Relaxed structures from a DFT study of these cases:
- an O vacancy with added H near the interface of amorphous HfO2 on amorphous Al2O3
- an O vacancy near the interface of amorphous HfO2 on amorphous Al2O3

They can include metastable forms and reference structures, such as a clean host or a free molecule. Learned potentials proposed many of the starting structures, and made any amorphous part.

A periodic cell (Al52HHf40O157, charge +3), relaxed in HSE06:
250
Lattice="11 0 0 0 11 0 0 0 23.3476" pbc="T T T"
Al 3.326 7.185 0.045
O 0.766 4.524 0.155
Hf 0.068 6.558 0.248
Hf 1.206 9.506 0.315
Hf 4.698 2.271 0.431
O 9.682 3.099 0.513
O 3.779 5.471 0.547
O 2.447 0.167 0.573
O 7.131 7.275 0.61
Hf 8.174 1.863 0.778
Hf 8.083 8.953 1.044
Hf 4.512 10.014 1.039
O 10.07 8.236 1.136
O 1.776 7.639 1.228
O 4.415 7.836 1.382
O 8.594 0.001 1.451
O 7.491 5.001 1.571
O 0.98 1.923 1.679
Hf 5.405 5.79 1.797
O 6.338 9.823 1.787
O 5.078 3.732 1.947
O 4.426 1.104 2.026
O 10.21 5.632 2.013
Hf 0.06 3.745 2.11
O 0.882 9.931 2.324
O 7.089 1.777 2.611
Hf 2.331 0.699 2.749
O 3.463 9.893 2.816
O 1.688 4.374 2.959
Hf 2.938 7.948 3.107
Hf 10.696 8.414 3.104
O 8.492 9.061 3.13
Hf 8.493 5.295 3.304
Hf 7.431 10.906 3.309
O 3.98 6.264 3.384
O 9.557 3.502 3.529
O 6.634 6.49 3.458
Hf 5.298 2.575 3.638
O 1.197 7.258 3.714
O 3.437 1.856 4.11
O 9.492 7.015 4.14
O 7.093 3.988 4.3
O 8.986 0.559 4.46
O 1.277 0.817 4.463
Hf 2.631 4.996 4.499
O 4.535 4.184 4.553
Hf 7.546 7.973 4.688
O 6.37 9.75 4.656
Hf 8.402 2.507 5.016
O 10.793 9.172 4.973
O 6.473 1.575 5.16
O 3.252 8.212 5.279
Hf 5.835 5.572 5.365
Hf 10.761 0.113 5.485
O 1.832 3.527 5.621
O 7.886 6.037 5.578
O 5.843 7.571 5.834
O 1.429 6.061 5.941
Hf 10.59 7.244 6.034
Hf 4.789 9.338 5.994
O 4.182 0.24 6.059
Hf 2.615 1.622 6.054
O 10.297 2.037 6.143
O 10.213 5.144 6.191
O 8.588 8.654 6.216
O 3.978 5.614 6.558
O 4.323 2.745 6.762
O 1.429 0.06 6.879
O 8.232 3.221 6.869
Hf 2.729 7.18 7.086
Hf 5.673 1.256 7.217
Hf 0.787 4.289 7.18
O 6.405 5.007 7.259
O 0.978 8.261 7.274
Hf 8.495 5.184 7.367
O 9.947 10.637 7.445
O 7.757 0.846 7.51
Hf 7.995 9.862 7.618
O 5.939 10.108 7.631
O 9.681 7.014 7.828
O 1.702 2.546 7.886
O 3.767 8.745 7.883
Hf 9.484 1.836 8.021
Hf 4.775 4.215 8.03
Hf 0.7 9.978 8.387
O 10.089 3.878 8.51
O 1.876 5.585 8.459
O 3.978 0.851 8.653
O 6.003 2.654 8.777
O 0.039 0.881 9.386
O 8.244 5.685 9.373
O 8.48 9.284 9.428
Hf 4.299 10.018 9.446
O 4.394 5.941 9.464
O 3.7 3.413 9.584
Hf 2.215 1.693 9.669
Hf 9.45 7.333 9.848
O 2.137 10.486 9.759
O 8.806 2.088 9.913
O 0.247 8.497 9.961
O 5.829 8.625 10.104
Hf 2.653 5.01 10.228
O 5.874 0.139 10.44
Hf 9.032 4.062 10.406
O 1.383 3.561 10.503
Hf 5.478 2.15 10.723
Hf 4.739 7.205 10.938
O 10.287 5.826 10.958
O 3.421 8.769 10.963
O 7.146 3.903 11.124
Hf 7.3 9.734 11.104
O 3.62 1.451 11.247
Hf 10.132 1.036 11.272
O 8.434 7.919 11.538
Hf 1.396 9.058 11.555
O 8.25 0.356 11.812
O 1.139 1.459 11.777
O 3.076 6.217 11.833
O 10.127 3.051 11.856
O 4.614 3.934 11.934
O 6.191 6.429 12.101
O 10.85 10.204 12.088
Al 0.893 3.267 12.167
Al 6.166 4.66 12.334
H 3.894 3.724 12.56
Al 10.68 6.153 12.648
O 6.343 2.031 12.681
Al 2.685 1.248 12.765
O 0.943 7.462 12.782
Al 7.51 7.323 12.972
O 6.803 9.098 12.976
O 0.754 4.826 13.06
O 2.051 10.429 13.213
Al 8.008 1.393 13.317
O 2.321 3.005 13.329
O 8.982 6.03 13.377
O 9.837 0.957 13.572
Al 2.608 6.66 13.55
O 4.135 0.653 13.702
O 3.484 8.202 13.916
Al 0.253 10.8 13.85
O 6.657 4.589 13.999
Al 5.54 1.549 14.184
O 8.611 2.885 14.216
Al 8.382 4.596 14.317
Al 3.518 10.021 14.3
O 4.399 5.855 14.372
O 6.971 0.501 14.532
Al 6.78 9.735 14.649
Al 1.516 4.145 14.681
O 6.797 7.321 14.732
O 0.853 1.284 14.862
Al 10.197 2.204 14.901
Al 4.858 7.534 14.965
O 1.963 5.892 15.058
Al 5.346 4.629 15.197
O 5.118 9.476 15.234
O 10.735 9.743 15.172
O 10.76 3.934 15.294
O 5.173 2.823 15.401
O 8.159 9.248 15.647
O 2.994 10.795 15.808
O 8.419 5.286 15.938
O 2.336 3.227 15.993
Al 8.158 7.429 15.984
Al 2.162 1.37 16.053
O 9.948 7.168 16.153
O 9.577 1.284 16.272
Al 9.272 10.481 16.363
Al 10.245 5.281 16.503
Al 0.044 8.547 16.462
O 4.273 7.324 16.63
Al 2.29 6.326 16.804
O 5.823 4.935 16.911
Al 4.283 10.345 17.039
O 1.608 7.994 17.125
Al 5.485 2.414 17.174
O 5.291 0.738 17.317
O 7.224 2.905 17.36
Al 7.586 4.716 17.418
O 0.729 5.589 17.368
O 7.31 7.197 17.527
O 7.998 0.032 17.622
Al 8.487 1.709 17.57
O 10.344 9.77 17.604
O 2.493 1.576 17.747
Al 2.531 3.415 17.785
Al 5.553 7.632 17.811
O 3.176 5.197 17.872
O 9.611 4.443 17.988
O 5.493 9.354 17.989
O 2.934 10.103 18.238
O 4.394 3.191 18.418
Al 4.859 5 18.48
Al 2.08 8.69 18.701
Al 6.829 10.293 18.682
O 1.171 3.578 18.945
Al 0.172 5.075 19.048
O 9.116 2.101 19.131
O 7.615 5.168 19.129
O 5.268 6.605 19.182
Al 10.678 10.425 19.223
Al 2.664 0.545 19.276
Al 7.99 7.026 19.306
O 0.839 0.682 19.548
O 9.706 6.935 19.539
O 7.622 8.909 19.492
Al 8.833 3.88 19.62
O 0.641 9.026 19.669
O 1.105 6.29 19.996
O 3.027 7.96 19.968
O 6.681 0.468 20.088
Al 0.985 2.351 20.206
O 2.737 2.031 20.295
O 5.34 4.462 20.283
Al 3.961 3.241 20.42
O 9.438 10.823 20.377
Al 8.251 1.31 20.522
Al 10.994 7.597 20.472
O 10.294 4.237 20.563
O 3.755 10.682 20.564
Al 2.679 6.351 20.814
O 7.838 3.075 20.877
Al 5.709 6.126 20.991
O 7.238 7.036 21.012
O 2.977 4.57 21.145
Al 7.239 8.778 21.199
Al 3.967 8.927 21.155
Al 5.273 0.324 21.265
O 5.053 2.272 21.453
O 5.654 9.414 21.521
Al 6.379 3.521 21.649
O 4.312 7.001 21.732
O 0.494 2.434 21.926
Al 9.565 10.671 22.118
O 0.117 8.12 22.187
O 8.491 1.044 22.299
Al 10.401 3.886 22.354
O 6.391 5.132 22.421
O 8.407 9.345 22.414
O 1.949 6.375 22.475
O 9.468 5.569 22.724
O 3.136 8.991 22.815
Al 2.522 4.581 22.919
O 0.111 10.979 22.87
O 5.166 0.384 23.052
Al 1.36 1.56 23.284
O 6.617 2.744 23.3
O 2.835 2.814 23.253
Al 7.796 5.759 23.308

A periodic cell (Al52HHf40O157, charge +2, net moment 1 μB), relaxed in HSE06:
250
Lattice="11 0 0 0 11 0 0 0 23.3476" pbc="T T T"
Al 3.318 7.164 0.055
O 0.743 4.515 0.161
Hf 0.041 6.548 0.28
Hf 1.178 9.488 0.303
Hf 4.689 2.259 0.428
O 9.658 3.084 0.508
O 2.408 0.153 0.554
O 3.77 5.457 0.558
O 7.063 7.236 0.642
Hf 8.158 1.838 0.761
Hf 8.002 8.933 1.01
Hf 4.463 9.999 1.035
O 9.98 8.211 1.146
O 1.708 7.631 1.26
O 4.381 7.834 1.397
O 8.574 10.982 1.458
O 7.456 4.99 1.595
O 0.959 1.93 1.666
O 6.298 9.835 1.761
Hf 5.36 5.816 1.855
O 4.379 1.093 2.011
O 5.052 3.729 1.968
O 10.173 5.614 2.027
Hf 0.037 3.746 2.129
O 0.806 9.959 2.304
O 7.032 1.761 2.595
Hf 2.3 0.713 2.735
O 3.383 9.895 2.792
O 1.655 4.402 2.979
Hf 10.56 8.534 3.107
O 8.414 9.06 3.133
Hf 2.829 7.974 3.177
Hf 8.459 5.301 3.31
Hf 7.401 10.903 3.307
O 3.863 6.272 3.357
O 6.584 6.458 3.525
Hf 5.311 2.587 3.645
O 9.545 3.508 3.554
O 1.026 7.385 3.816
O 3.465 1.837 4.119
O 9.409 7.036 4.165
O 1.216 0.887 4.42
O 7.114 4.007 4.352
O 8.929 0.625 4.484
Hf 2.68 4.955 4.515
O 4.584 4.206 4.58
O 6.26 9.765 4.582
Hf 7.478 7.982 4.738
O 10.652 9.244 5.004
Hf 8.399 2.566 5.09
O 6.472 1.632 5.244
O 3.216 8.292 5.222
Hf 10.707 0.179 5.496
Hf 5.845 5.571 5.537
O 1.82 3.474 5.559
O 7.828 6.079 5.73
O 5.75 7.586 5.845
O 1.491 6.04 5.905
Hf 10.73 7.198 5.92
Hf 2.595 1.62 6.032
Hf 4.726 9.373 5.969
O 4.18 0.328 6.198
O 10.256 2.107 6.245
O 10.171 5.155 6.158
O 8.387 8.814 6.237
O 3.941 5.597 6.598
O 1.397 0.071 6.763
O 4.311 2.862 6.89
O 8.152 3.267 6.952
Hf 0.72 4.222 7.075
O 0.999 8.261 7.248
Hf 5.691 1.398 7.283
Hf 2.73 7.106 7.291
O 9.913 10.699 7.444
O 6.342 5.15 7.511
Hf 8.493 5.196 7.506
O 5.932 10.183 7.621
O 9.655 7.046 7.748
Hf 7.977 9.942 7.711
O 7.715 0.949 7.833
O 3.76 8.797 7.822
O 1.726 2.497 7.866
Hf 9.471 1.913 8.182
Hf 4.638 4.311 8.218
Hf 0.724 10.048 8.346
O 1.565 5.606 8.355
O 10.182 3.893 8.457
O 4.25 1.047 8.852
O 5.957 2.879 8.952
O 3.793 6.355 9.275
Hf 4.38 10.065 9.341
O 10.954 0.848 9.414
O 8.527 9.167 9.441
O 2.267 10.689 9.443
O 8.55 5.565 9.602
Hf 2.276 1.792 9.682
Hf 9.644 7.341 9.724
O 3.354 3.769 9.751
O 0.372 8.629 9.918
O 5.808 8.554 10.078
O 8.987 2.388 10.153
Hf 2.022 5.375 10.304
O 6.044 0.004 10.389
O 0.973 3.628 10.47
Hf 5.58 1.94 10.733
Hf 9.82 4.203 10.652
O 10.924 6.041 10.668
Hf 4.445 7.339 10.913
H 4.399 4.093 11.009
O 3.47 9.146 10.988
Hf 7.348 9.625 11.081
O 3.733 1.53 11.268
Hf 10.233 0.997 11.371
O 5.221 3.925 11.53
O 1.356 1.407 11.603
O 2.433 6.98 11.572
O 8.687 7.719 11.598
Hf 1.443 8.937 11.629
O 8.333 0.26 11.729
O 6.01 6.67 12.122
O 10.923 10.172 12.107
O 10.409 2.857 12.24
Al 1.146 3.193 12.236
O 9.231 5.101 12.538
O 6.449 1.882 12.633
Al 2.78 1.118 12.742
Al 9.878 6.8 12.69
O 1.483 4.896 12.826
Al 5.416 5.151 12.762
O 0.485 7.561 12.993
O 6.842 9.162 12.967
Al 7.278 7.44 13.104
O 2.047 10.366 13.248
Al 8.04 1.181 13.346
Al 1.982 6.582 13.411
O 2.344 2.726 13.474
O 4.218 0.48 13.613
O 9.808 0.745 13.636
O 6.681 4.561 13.861
O 3.282 8.023 13.885
Al 0.251 10.667 13.934
Al 8.438 4.424 14.026
O 8.734 7.064 14.013
Al 5.593 1.403 14.128
O 8.574 2.704 14.217
O 4.489 5.506 14.278
Al 3.476 9.934 14.309
O 6.952 0.335 14.554
Al 1.701 4.084 14.658
Al 6.675 9.554 14.747
Al 10.22 2.126 14.834
O 6.421 7.44 14.768
O 0.818 1.165 14.91
Al 4.609 7.327 14.898
O 10.891 3.877 15.111
O 1.994 5.855 15.082
Al 5.532 4.397 15.234
O 10.727 9.614 15.236
O 4.953 9.433 15.255
O 5.289 2.625 15.426
O 8.504 5.096 15.731
O 8.111 9.164 15.711
Al 8.281 7.315 15.767
O 3.003 10.819 15.791
O 2.416 3.182 16.023
Al 2.14 1.347 16.056
O 9.617 1.231 16.266
O 10.009 7.038 16.291
Al 10.313 5.176 16.401
Al 9.252 10.409 16.378
Al 0.029 8.445 16.55
O 4.169 7.103 16.581
Al 2.341 6.25 16.837
O 5.868 4.869 16.891
Al 4.267 10.243 16.99
Al 5.562 2.26 17.238
O 1.605 7.903 17.186
Al 7.684 4.758 17.344
O 0.786 5.436 17.343
O 7.26 2.865 17.385
O 7.387 6.979 17.367
O 5.356 0.569 17.5
O 7.998 0.025 17.613
Al 8.546 1.686 17.554
Al 5.605 7.459 17.633
O 10.324 9.709 17.642
O 2.491 1.525 17.759
Al 2.547 3.362 17.817
O 5.485 9.177 17.824
O 9.598 4.408 17.918
O 3.2 5.111 17.967
O 2.937 10.04 18.22
O 4.452 3.094 18.412
Al 4.918 4.906 18.481
Al 6.701 10.299 18.543
Al 2.083 8.637 18.722
O 1.153 3.505 18.961
Al 0.172 5.013 19.02
O 9.162 2.051 19.135
O 7.62 5.12 19.105
O 5.338 6.55 19.1
Al 7.968 6.996 19.232
Al 10.67 10.365 19.241
Al 2.668 0.486 19.265
O 7.529 8.879 19.366
O 9.674 6.956 19.535
O 0.844 0.613 19.569
Al 8.805 3.828 19.588
O 0.655 8.983 19.703
O 1.076 6.237 20
O 3.033 7.895 19.971
O 6.658 0.402 20.074
Al 0.979 2.279 20.209
O 2.737 1.981 20.295
O 5.309 4.437 20.283
Al 3.943 3.208 20.436
O 9.415 10.758 20.38
Al 8.229 1.248 20.485
O 10.245 4.23 20.549
Al 10.971 7.554 20.481
O 3.746 10.625 20.551
O 7.792 3.004 20.821
Al 2.66 6.3 20.814
Al 5.727 6.114 20.951
O 7.236 7.043 20.966
Al 7.224 8.789 21.093
O 2.952 4.529 21.168
Al 3.969 8.869 21.155
Al 5.26 0.279 21.258
O 5.041 2.247 21.461
O 5.642 9.383 21.525
Al 6.372 3.494 21.629
O 4.319 6.963 21.725
O 0.476 2.421 21.92
Al 9.53 10.634 22.119
O 0.09 8.096 22.204
O 8.466 1.017 22.286
Al 10.378 3.883 22.343
O 6.423 5.11 22.367
O 8.352 9.318 22.39
O 1.941 6.363 22.486
O 9.443 5.557 22.743
O 3.113 8.959 22.814
Al 2.504 4.569 22.937
O 0.073 10.955 22.867
O 5.129 0.366 23.045
Al 1.338 1.554 23.279
O 6.608 2.74 23.299
O 2.82 2.8 23.265
Al 7.767 5.733 23.324

A periodic cell (Al52HHf40O157, charge +1), relaxed in HSE06:
250
Lattice="11 0 0 0 11 0 0 0 23.3476" pbc="T T T"
Al 3.301 7.16 0.032
O 0.753 4.516 0.161
Hf 0.052 6.548 0.242
Hf 1.173 9.49 0.332
Hf 4.688 2.302 0.43
O 2.402 0.164 0.523
O 9.665 3.099 0.527
O 3.747 5.456 0.541
O 7.121 7.274 0.616
Hf 8.158 1.862 0.805
Hf 4.506 9.996 0.959
Hf 8.082 8.949 1.081
O 1.722 7.604 1.215
O 10.057 8.218 1.158
O 4.416 7.801 1.343
O 8.555 10.989 1.453
O 7.486 5 1.574
O 0.965 1.937 1.651
Hf 5.396 5.805 1.785
O 6.298 9.801 1.793
O 5.058 3.754 1.937
O 4.386 1.138 1.992
O 10.218 5.662 2.036
Hf 0.07 3.759 2.142
O 0.869 9.855 2.349
O 7.034 1.769 2.601
O 3.428 9.903 2.64
Hf 2.277 0.668 2.707
O 1.653 4.384 3.035
Hf 2.972 7.957 3.078
Hf 10.746 8.24 3.125
O 8.447 9.044 3.152
Hf 8.446 5.28 3.327
Hf 7.333 10.887 3.323
O 4.019 6.262 3.41
O 6.627 6.512 3.434
O 9.512 3.492 3.521
Hf 5.21 2.589 3.628
O 1.274 7.09 3.746
O 3.395 1.745 4.087
O 9.469 6.969 4.179
O 7.009 3.978 4.259
O 8.899 0.567 4.429
O 1.121 0.878 4.351
O 4.41 4.165 4.575
Hf 2.527 5.161 4.604
Hf 7.514 7.97 4.706
O 6.393 9.759 4.758
O 10.767 9.102 4.945
Hf 8.327 2.497 4.986
O 3.234 8.456 4.975
O 6.377 1.555 5.098
Hf 5.711 5.601 5.304
Hf 10.658 0.081 5.417
O 1.765 3.529 5.58
O 7.791 5.984 5.564
O 5.795 7.566 5.8
Hf 2.482 1.563 5.961
Hf 4.645 9.236 6.049
O 4.028 0.16 6.128
Hf 10.526 7.194 6.118
O 10.18 2.037 6.194
O 10.09 5.099 6.181
O 1.319 6.08 6.169
O 8.57 8.501 6.293
O 3.829 5.744 6.46
O 1.295 0.005 6.717
O 4.119 2.64 6.672
O 8.105 3.233 6.817
Hf 5.552 1.199 7.122
Hf 0.661 4.114 7.133
O 6.226 5.059 7.23
Hf 8.34 5.13 7.344
O 9.812 10.613 7.309
O 7.63 0.829 7.448
O 0.871 8.242 7.391
Hf 7.902 9.839 7.568
Hf 2.505 7.02 7.689
O 5.875 10.069 7.652
O 1.601 2.361 7.897
Hf 4.52 4.192 7.866
O 9.61 6.833 7.919
O 3.727 8.642 7.864
Hf 9.255 1.853 8.086
O 2.058 5.059 8.328
Hf 0.572 10.077 8.334
O 5.905 2.712 8.449
O 10.047 3.845 8.523
O 4.175 0.883 8.87
O 4.432 5.9 9.28
O 10.593 0.753 9.386
O 7.934 5.679 9.442
O 8.398 9.283 9.373
Hf 4.338 9.864 9.51
O 2.089 10.585 9.522
O 3.726 3.409 9.567
Hf 2.36 1.779 9.711
O 8.221 2.475 9.762
Hf 9.509 7.406 9.838
O 2.103 7.123 9.854
O 0.002 8.749 9.932
O 5.848 8.363 10.074
Hf 2.716 5.22 10.262
Hf 6.16 6.345 10.253
Hf 5.465 2.151 10.355
O 5.907 0.009 10.46
Hf 9.2 4.005 10.503
O 1.51 3.682 10.594
O 5.821 4.178 10.815
O 10.335 5.932 10.945
Hf 7.243 9.661 11.078
O 3.466 9.223 11.167
O 3.756 1.666 11.317
O 8.19 7.709 11.334
Hf 1.586 8.738 11.312
Hf 10.354 0.613 11.378
O 1.322 1.34 11.591
O 10.246 2.698 11.616
O 8.344 0.323 11.745
Al 0.919 3.145 12.143
O 8.267 4.391 12.206
H 3.195 5.75 12.21
O 6.283 6.216 12.211
O 0.103 9.955 12.235
Al 6.521 4.288 12.397
O 6.435 2.35 12.602
Al 10.75 6.142 12.68
O 1.203 7.258 12.714
Al 2.813 1.194 12.753
Al 7.537 7.25 13.007
O 7.024 9.059 13.005
O 0.551 4.641 13.101
Al 8.202 1.428 13.23
O 2.168 2.82 13.423
O 2.167 10.57 13.414
O 4.346 0.63 13.609
O 10.018 0.862 13.569
O 9.138 6.342 13.564
Al 2.79 6.602 13.676
O 3.534 8.201 14.015
Al 0.438 10.69 13.993
Al 5.664 1.635 14.075
O 6.67 4.505 14.138
Al 8.462 4.588 14.105
O 8.776 2.834 14.221
Al 3.663 10.054 14.3
O 7.072 0.548 14.366
O 4.399 5.843 14.452
Al 6.888 9.78 14.614
Al 1.505 4.054 14.691
O 6.803 7.264 14.758
Al 10.282 2.125 14.978
Al 4.947 7.546 14.985
O 0.85 1.171 15.114
O 1.955 5.815 15.067
Al 5.346 4.592 15.241
O 5.251 9.484 15.217
O 10.793 9.644 15.25
O 5.205 2.743 15.442
O 10.854 3.818 15.434
O 8.205 9.223 15.651
O 3.226 10.902 15.825
O 8.493 5.204 15.869
Al 8.209 7.361 15.932
O 2.445 3.226 16.015
Al 2.265 1.382 16.093
O 9.55 1.208 16.287
O 9.975 7.113 16.258
Al 9.312 10.417 16.411
Al 10.278 5.22 16.499
Al 0.061 8.472 16.542
O 4.316 7.311 16.64
Al 2.318 6.28 16.809
O 5.846 4.905 16.938
Al 4.34 10.365 17.109
Al 5.528 2.375 17.215
O 1.645 7.947 17.16
O 7.259 2.88 17.377
Al 7.63 4.7 17.364
O 0.768 5.544 17.381
O 7.348 7.17 17.5
O 5.412 0.696 17.553
Al 8.501 1.664 17.589
O 10.364 9.716 17.668
O 8.028 10.985 17.666
O 2.572 1.583 17.794
Al 2.575 3.422 17.802
Al 5.599 7.606 17.799
O 3.218 5.195 17.919
O 9.648 4.433 18.015
O 5.482 9.314 18.011
O 2.93 10.104 18.236
O 4.434 3.182 18.454
Al 4.917 4.99 18.505
Al 2.106 8.677 18.71
Al 6.774 10.333 18.677
O 1.209 3.557 18.965
Al 0.197 5.04 19.044
O 9.131 2.085 19.147
O 7.627 5.154 19.096
O 5.321 6.604 19.193
Al 2.68 0.536 19.296
Al 7.976 7.029 19.294
Al 10.696 10.404 19.262
O 7.553 8.909 19.5
O 0.852 0.674 19.552
Al 8.839 3.877 19.611
O 9.682 6.99 19.566
O 0.688 9.024 19.712
O 1.096 6.285 19.988
O 3.056 7.935 19.961
O 6.698 0.455 20.138
Al 0.997 2.334 20.218
O 2.745 2.006 20.344
O 5.352 4.467 20.306
Al 3.971 3.231 20.416
O 9.449 10.809 20.406
Al 8.264 1.307 20.541
Al 10.994 7.596 20.48
O 10.3 4.235 20.569
O 3.783 10.659 20.559
Al 2.677 6.332 20.796
O 7.849 3.08 20.881
Al 5.718 6.128 21.006
O 7.25 7.023 21.031
O 2.975 4.558 21.133
Al 7.228 8.77 21.213
Al 3.974 8.903 21.162
Al 5.282 0.331 21.277
O 5.067 2.275 21.444
O 5.642 9.396 21.599
Al 6.388 3.522 21.656
O 4.309 6.986 21.735
O 0.47 2.42 21.923
Al 9.533 10.661 22.147
O 0.096 8.111 22.197
O 8.483 1.049 22.316
Al 10.377 3.874 22.365
O 6.378 5.131 22.441
O 1.933 6.359 22.45
O 8.389 9.334 22.435
O 9.45 5.553 22.727
O 3.106 8.966 22.804
Al 2.502 4.572 22.907
O 0.072 10.961 22.897
O 5.171 0.418 23.048
O 2.82 2.812 23.232
Al 1.343 1.558 23.271
O 6.62 2.752 23.303
Al 7.787 5.763 23.316
